Computed values

Ni₄AlSi₃ [R3] by r2SCAN => rms electron velocity at the Fermi level 4.33 10⁵ m/s, a-axis plasma frequency 3.14 eV, plasma frequency along the b axis 3.14 eV, ω_p (E ∥ c) 3.08 eV
CaLu3CO3 [Pmmm] by r2SCAN => energy width ΔE of the transparent range above the lowest plasmon resonance 0.43 eV, width of the energy window where the principal components of Re ε differ in sign 0.02 eV, CIELAB chroma 9, perceptual lightness L* 43, CIELAB red–green component 0.00, b* component in CIE L*a*b* color space -9
CsInSb2As2 [C2], temperature: 600, bands: hse06, carriers: electrons, doping: 19 by AMSET without the carriers' screening of phonons (r2SCAN's bands fitted to HSE06's, with spin-orbit coupling) => S (AMSET, n_e = 10¹⁹ cm⁻³, T = 600 K) -361 μV/K, AMSET power factor at 600 K and optimal electron doping 20.3 μW/(cm K²), peak n-type thermoelectric power factor S²σ at 600 K along the most favorable axis, from AMSET 28.2 μW/(cm K²), ratio of the maximum n-type power factor along the best axis to the worst-axis power factor at the same carrier concentration (AMSET, 600 K) 1.8, peak n-type ZT at 600 K with an assumed lattice thermal conductivity 0.63
burnt lime (CaO) [P6₃/mmc], (112̄0) surface plane by r2SCAN => γ_surf 0.88 J m-2; vs experiment: CaO (Fm-3m): mean surface energy 1.31 J/m² (298 K, surface enthalpy)
SrMgCoH₆ [P4/nmm] by r2SCAN => crystal density 3.60 g cm⁻³, E_compound − E_competing phases 71 meV per atom, cohesive energy of the solid 2.83 eV per atom, Fermi-level density of states 0.14 per eV per atom
CuTiNbO₅ [P2₁/c], spin-paired calculation by HSE06 => theoretical electronic band gap 2.38 eV
Cu₃AsO₃ [R3c] by r2SCAN+U => formation energy -0.79 eV per atom
body-centered cubic metallic silver by r2SCAN => crystal density 10.29 g cm⁻³, E_compound − E_competing phases 30 meV per atom, cohesive energy of the solid 2.84 eV per atom, Fermi-level density of states 0.27 per eV per atom; vs experiment: Ag (fcc, Fm-3m): cohesive energy 2.97 eV per atom; Ag (phase not stated): density 10.5 g/cm³ (293 K, cubic)
LiMoO₂ [P1̄], temperature: 900, bands: hse06, carriers: electrons, doping: 19 by strained cells' levels (r2SCAN, without spin-orbit coupling) => electron deformation potential 2.3 eV
ZnAl₂GeSb₄ [I4̄2m], temperature: 600, bands: hse06, carriers: electrons, doping: 19 by strained cells' levels (r2SCAN, without spin-orbit coupling) => electron deformation potential 2.3 eV
Ta₂V₄O₉ [P321] by r2SCAN+U => theoretical Kane energy E_P of the lowest direct interband transition 0.06 eV, theoretical offset of the absorption edge above E_g 0.05 eV, birefringence Δn at 589 nm 0.351, index of refraction at 589 nm 3.45
Sm₂MnN₂ [I4/mmm] by r2SCAN => cell volume per atom 16.2 Å3/atom